Calculated properties

| compound | space group | method | result |
|---|---|---|---|
| SrPdSnSi2 | I4mm | HSE06 | computed band gap 0.00 eV |
| Bi3 Li2 Na1 S6 | C2/m | HSE06 | computed minimum direct band gap 2.10 eV; computed band-gap energy (incl. SOC) 1.39 eV; computed smallest same-k valence-to-conduction gap with SOC 1.41 eV |